DFT results

melt-quenched amorphous ZrHfON (23.1 at.% Zr, 15.4 at.% Hf, 30.8 at.% O and 30.8 at.% N); r2SCAN meta-GGA (remark: a learned potential made the glass); static dielectric constant: 28.820
amorphous Sn53Zn31W16 oxide; r2SCAN meta-GGA (remark: a learned potential made the glass); static dielectric constant: 15.550
melt-quenched amorphous aluminum hafnium silicon niobium oxide (Hf/(Al+Hf+Si+Nb) = 0.24, Si/(Al+Hf+Si+Nb) = 0.16, Nb/(Al+Hf+Si+Nb) = 0.09); r2SCAN meta-GGA (remark: a learned potential made the glass); static dielectric constant: 11.054
melt-quenched amorphous Te-Ge-Sb-Si (18 at.% Ge, 11 at.% Sb and 10 at.% Si, balance Te); r2SCAN meta-GGA (remark: a learned potential made the glass); static dielectric constant: 24.765